1. CaInSb (space group I4/mmm): r2SCAN+rVV10 interband ε2 (3 eV) 12, interband ε2 (5 eV) 5.6
2. Nb₂Co₂Pd (space group P4/mbm, no. 127): r²SCAN interband ε2 (3 eV) 29, interband ε2 (5 eV) 12
3. CaAg2In3 (space group Immm): r²SCAN interband ε2 (3 eV) 7.3, interband ε2 (5 eV) 3.4
4. Ca₂Pt₄P₃ (space group I-4m2, no. 119): r²SCAN interband ε2 (0.5 eV) 28, interband ε2 (0.75 eV) 19, interband ε2 (1 eV) 18, interband ε2 (1.25 eV) 26, interband ε2 (1.5 eV) 23, interband ε2 (2 eV) 13
5. LaPd₂Cu₃ (space group P6/mmm, no. 191): r²SCAN interband ε2 (0.5 eV) 112, interband ε2 (0.75 eV) 91, interband ε2 (1 eV) 51, interband ε2 (1.25 eV) 26, interband ε2 (1.5 eV) 18, interband ε2 (2 eV) 16
6. CaRhAuSi2 (space group I-4m2): r²SCAN interband ε2 (0.5 eV) 55, interband ε2 (0.75 eV) 51, interband ε2 (1 eV) 35, interband ε2 (1.25 eV) 24, interband ε2 (1.5 eV) 14, interband ε2 (2 eV) 9.0
7. ScMg2Rh (space group P4mm): r²SCAN interband ε2 (0.5 eV) 80, interband ε2 (0.75 eV) 72, interband ε2 (1 eV) 31, interband ε2 (1.25 eV) 21, interband ε2 (1.5 eV) 17, interband ε2 (2 eV) 13
8. rock salt LaO (space group Fm-3m, no. 225): r²SCAN interband ε2 (0.5 eV) 0.00, interband ε2 (0.75 eV) 0.00, interband ε2 (1 eV) 0.00, interband ε2 (1.25 eV) 0.83, interband ε2 (1.5 eV) 3.6, interband ε2 (2 eV) 2.7
9. CoTi₂S₄ (space group Fd-3m, no. 227): r²SCAN interband ε2 (3 eV) 6.5, interband ε2 (5 eV) 7.9
10. Ag3Ga2Al2 (space group C2/m): r²SCAN interband ε2 (0.5 eV) 63, interband ε2 (0.75 eV) 52, interband ε2 (1 eV) 33, interband ε2 (1.25 eV) 30, interband ε2 (1.5 eV) 29, interband ε2 (2 eV) 29
11. BaLaIn₂ (space group P4/mmm, no. 123): r²SCAN interband ε2 (3 eV) 6.4, interband ε2 (5 eV) 5.3
12. Lu₂Ni₃Si₅ (space group Ibam, no. 72): r²SCAN interband ε2 (0.5 eV) 60, interband ε2 (0.75 eV) 46, interband ε2 (1 eV) 36, interband ε2 (1.25 eV) 27, interband ε2 (1.5 eV) 21, interband ε2 (2 eV) 17
13. Ni₃ZnB₂ (space group C2/m, no. 12): r²SCAN interband ε2 (0.5 eV) 69, interband ε2 (0.75 eV) 47, interband ε2 (1 eV) 27, interband ε2 (1.25 eV) 20, interband ε2 (1.5 eV) 19, interband ε2 (2 eV) 20
14. TaCoB4 (space group P6/mmm): r²SCAN interband ε2 (3 eV) 16, interband ε2 (5 eV) 9.8
15. MnFe₃ (space group I4/mmm, no. 139): r²SCAN interband ε2 (0.5 eV) 109, interband ε2 (0.75 eV) 40, interband ε2 (1 eV) 19, interband ε2 (1.25 eV) 14, interband ε2 (1.5 eV) 13, interband ε2 (2 eV) 13
16. YCu₄As₂ (space group P4₂/mnm, no. 136): r²SCAN interband ε2 (3 eV) 14, interband ε2 (5 eV) 8.0